Simulation summary

We ran DFT-PBEsol on ordered CsI₀.₅Br₀.₅ in Fm-3m ((001)-plane biaxial strain: +1.6%) and found that its strain energy per atom is 1.893 meV atom⁻¹ and its average of the two in-plane principal stresses (tension taken as positive) is 0.463 GPa.
When RbYCr2O6 in P4/mmm (-3.6% uniaxial strain along [100], other dimensions held) is calculated with MACE-MPA-0 (machine-learned potential), the strain energy per atom is 11.39 meV atom⁻¹ and the uniaxial stress (tension positive) is -9.136 GPa.
We ran PBE+D3(BJ) on Hf₂ZrSe₆ in P-3m1 ((0001)-plane biaxial strain: -2.4%) and found that its strain energy per atom is 12.41 meV atom⁻¹ and its average of the two in-plane principal stresses (tension taken as positive) is -3.326 GPa.
When InLiO in P4/mmm (+4.5% biaxial strain in the (110) plane, other dimensions held) is calculated with PET-OMAD-S (machine-learned potential), the strain energy per atom is 31.77 meV atom⁻¹ and the average of the two in-plane principal stresses (tension taken as positive) is 7.342 GPa.
We ran PET-OMAD-S (machine-learned potential) on VPt₂Si₃ in Pmc2₁ ((001)-plane biaxial strain: -1.2%) and found that its strain energy per atom is 4.697 meV atom⁻¹ and its average of the two in-plane principal stresses (tension taken as positive) is -4.521 GPa.
When β-Ge₃N₄ (+1% [1-100] uniaxial strain) is calculated with PET-MAD-S 1.6+D3(BJ) (machine-learned potential), the strain energy per atom is 0.703 meV atom⁻¹ and the uniaxial stress (tension positive) is 2.022 GPa.
When Mg6CdZnSe8 in Cmmm (+0.5% biaxial strain in the (100) plane) is calculated with DFT (LDA), the strain energy per atom is 0.380 meV atom⁻¹ and the average of the two in-plane principal stresses (tension taken as positive) is 0.709 GPa.
When CdHgZnSe₃ in Imm2 (-2.25% [100] uniaxial strain) is calculated with MACE-MPA-0 (machine-learned potential), the strain energy per atom is 2.012 meV atom⁻¹ and the uniaxial stress (tension positive) is -1.019 GPa.
We ran DFT (LDA) on cristobalite-type BAsO₄ ((110)-plane biaxial strain: +1%) and found that its strain energy per atom is 0.912 meV atom⁻¹ and its average of the two in-plane principal stresses (tension taken as positive) is 1.314 GPa.
We ran SevenNet-0 (machine-learned potential) on Sc3Al2N5 in R-3m (+2% biaxial strain in the (11-20) plane) and found that its strain energy per atom is 10.46 meV atom⁻¹ and its average of the two in-plane principal stresses (tension taken as positive) is 7.997 GPa.
When Ag₅FCl₄ in I4/mmm ((100)-plane biaxial strain: +1%) is calculated with DFT-PBEsol, the strain energy per atom is 0.575 meV atom⁻¹ and the average of the two in-plane principal stresses (tension taken as positive) is 0.489 GPa.
We ran r2SCAN+D3(BJ) on ordered Hf₀.₅Ti₀.₅S₂ in P-3m1 ((0001)-plane biaxial strain: +2%) and found that its strain energy per atom is 8.522 meV atom⁻¹ and its average of the two in-plane principal stresses (tension taken as positive) is 3.359 GPa.
We ran PET-OMat-S (machine-learned potential) on FeCoB₂ in P2₁/m (+2% [100] uniaxial strain) and found that its strain energy per atom is 3.401 meV atom⁻¹ and its uniaxial stress (tension positive) is 6.832 GPa.
We ran SevenNet-0+D3(BJ) (machine-learned potential) on SiO₂ in P6₃22 ((0001)-plane biaxial strain: +1.2%) and found that its strain energy per atom is 0.888 meV atom⁻¹ and its average of the two in-plane principal stresses (tension taken as positive) is 0.743 GPa.
When ordered Zr₀.₅Ti₀.₅Si in Pmn2₁ (ε_biax = -2.4% in the (001) plane, all other strains zero) is calculated with MACE-MPA-0 (machine-learned potential), the strain energy per atom is 23.04 meV atom⁻¹ and the average of the two in-plane principal stresses (tension taken as positive) is -9.975 GPa.
When cubic BaTiO3 in Pm-3m (+1.2% biaxial strain in the (111) plane) is calculated with rSCAN, the strain energy per atom is 4.343 meV atom⁻¹ and the average of the two in-plane principal stresses (tension taken as positive) is 4.712 GPa.
When CuO in P4₂/mmc (+1.5% [110]/[001] shear strain) is calculated with MACE-MPA-0 (machine-learned potential), the strain energy per atom is 0.122 meV atom⁻¹ and the shearing stress is 0.233 GPa.
We ran PET-OMat-S (machine-learned potential) on Sn4Si4C5Ge3 in Pm (-0.75% biaxial strain in the (100) plane) and found that its strain energy per atom is 1.016 meV atom⁻¹ and its average of the two in-plane principal stresses (tension taken as positive) is -1.382 GPa.
When TaMo in Cmmm ((001)-plane biaxial strain: +1.6%) is calculated with EAM (force field), the strain energy per atom is 9.349 meV atom⁻¹ and the average of the two in-plane principal stresses (tension taken as positive) is 5.456 GPa.
When rock-salt LaAs in Fm-3m (+0.5% [110] uniaxial strain) is calculated with MACE-MPA-0 (machine-learned potential), the strain energy per atom is 0.216 meV atom⁻¹ and the uniaxial stress (tension positive) is 0.466 GPa.
We ran PET-OMat-S (machine-learned potential) on TiSiN2O in P21 (+3% biaxial strain in the (001) plane) and found that its strain energy per atom is 12.46 meV atom⁻¹ and its average of the two in-plane principal stresses (tension taken as positive) is 4.763 GPa.
We ran SevenNet-l3i5+D3(BJ) (machine-learned potential) on Mg₃Cd₃S₄Se₂ in Cm (+3.38% [010]/[001] shear strain) and found that its strain energy per atom is 2.282 meV atom⁻¹ and its shearing stress is 1.105 GPa.
We ran MACE-MPA-0+D3(BJ) (machine-learned potential) on beta-ZrNI (ε_biax = -1.5% in the (0001) plane, all other strains zero) and found that its strain energy per atom is 7.344 meV atom⁻¹ and its average of the two in-plane principal stresses (tension taken as positive) is -3.904 GPa.
We ran PBE+D3(BJ) on ordered MoS₀.₇₅SeTe₀.₂₅ in Pm (+1% [010] uniaxial strain) and found that its strain energy per atom is 0.986 meV atom⁻¹ and its uniaxial stress (tension positive) is 1.744 GPa.
We ran MACE-MPA-0 (machine-learned potential) on ordered W₀.₅Mo₀.₅N in P-3m1 ((10-10)-plane biaxial strain: +1%) and found that its strain energy per atom is 5.095 meV atom⁻¹ and its average of the two in-plane principal stresses (tension taken as positive) is 8.090 GPa.
We ran SevenNet-l3i5+D3(BJ) (machine-learned potential) on YSc₅In₂N₈ in R3m (ε = +4.5% along [11-20], all other strain components zero) and found that its strain energy per atom is 24.41 meV atom⁻¹ and its uniaxial stress (tension positive) is 13.82 GPa.
We ran SevenNet-0 (machine-learned potential) on ScCu2InO4 in P2/m (-4.5% uniaxial strain along [100], other dimensions held) and found that its strain energy per atom is 15.27 meV atom⁻¹ and its uniaxial stress (tension positive) is -8.105 GPa.
When AgAl in Pm ((001)-plane biaxial strain: +1.5%) is calculated with EAM (force field), the strain energy per atom is 2.087 meV atom⁻¹ and the average of the two in-plane principal stresses (tension taken as positive) is 1.265 GPa.
We ran PET-OMat-S (machine-learned potential) on HfMoCN in P3m1 ((0001)-plane biaxial strain: -1.5%) and found that its strain energy per atom is 8.962 meV atom⁻¹ and its average of the two in-plane principal stresses (tension taken as positive) is -8.979 GPa.
When a 2D sheet of Si₃C₅ (-0.8% in-plane biaxial strain) is calculated with DFT-PBE, the strain energy per atom is 2.328 meV atom⁻¹ and the average in-plane stress (tensile positive) is -2.353 N/m.
When Cd₆S₃SeTe₂ in P3m1 ((0001)-plane biaxial strain: +1.5%) is calculated with PET-MAD-S 1.6 (machine-learned potential), the strain energy per atom is 3.089 meV atom⁻¹ and the average of the two in-plane principal stresses (tension taken as positive) is 1.115 GPa.
When TaZr₂N₃ in I4/mmm (+4.5% [100] uniaxial strain) is calculated with DFT-PBEsol (remark: doubtful), the strain energy per atom is 20.32 meV atom⁻¹.